First-principles data

monoclinic ordered Al0.625Ga0.375P0.125As0.875 (space group Cm); MACE-MPA-0 (machine-learned potential); modulus of rigidity (Hill average): 35.73 GPa; Young's modulus E in the Hill approximation: 93.06 GPa; highest Gamma-point phonon wavenumber of the calculated cell: 395.5 1/cm; ΔE_mix vs. Cm Ga8PAs7 and Cm Al8PAs7: 0.957 meV/atom; Poisson's ratio (Voigt–Reuss–Hill average): 0.302; theoretical Vickers hardness (Hv, empirical model): 5.396 GPa
ReLi2Cl6, point defect V_Li^0 in a sheet, calculated in a cell of 36 atoms; PBE; total spin moment ms of the cell: 11 μ_B; highest spin moment of any atom: 2.206 μ_B
TiCoNiSi2 (space group I-4m2); SevenNet-0 (machine-learned potential); volume: 12.9 A^3/atom
Mo2ReS5Se, sheet; PBEsol; lattice parameter a: 3.141 angstrom; lattice parameter b: 16.65 angstrom; average nearest-neighbour interatomic distance: 2.382 angstrom; vertical height h between the lowest and highest atoms: 3.235 angstrom; mean separation ⟨d⟩ between molybdenum and its 6 closest neighbors: 2.407 angstrom